Simulation summary

PBE run on GaAlSbBi (space group R3m), (11-20) surface, 9.0 Å film finished: CBM depth below vacuum = 3.84 eV
PBE run on Fe3Ni2 (space group I4/mmm), (110) surface, 7.1 Å film finished: surface energy σ = 2.38 J/m²
PBEsol run on Si4TaW (space group No. 65) finished: lattice constant a = 4.568 Å, unit-cell parameter b = 7.964 Å, c-axis lattice parameter = 4.566 Å, density ρ = 9.539 g/cc, mean nearest-neighbour (NN) spacing = 2.640 Å, smallest interatomic separation = 2.640 Å
PBE+D3(BJ) run on SSeSn (space group No. 12), two-dimensional structure, 3-layer slab finished: mean nearest-neighbour (NN) spacing = 2.629 Å, thickness d from the bottommost to the topmost atom = 15.15 Å, average layer-to-layer distance = 5.948 Å